* stishovite (SiO2) (P42/mnm), (101) surface, 6.8 Å film: SevenNet-0 (machine-learned potential) specific surface energy 1.6 J/m2 [lab value: SiO2 (phase not stated): mean surface energy 0.287 J/m²]
* (100)-oriented ordered Ca<sub>0.5</sub>Sr<sub>0.5</sub>O<sub>2</sub> surface (I422), 4.9 Å thick film: PBEsol specific surface energy 1.0 J/m2
* (100)-oriented ordered Mg<sub>0.2</sub>Zn<sub>0.8</sub>O surface (C2/m), 8.7 Å thick film: LDA (remark: doubtful: it includes the strain energy of another functional's geometry) specific surface energy 2.7 J/m2
* (100)-oriented LiSc<sub>2</sub>Ga<sub>2</sub> surface (P4/mbm), 10.3 Å thick film: PET-MAD-S 1.6 (machine-learned potential) specific surface energy 1.4 J/m2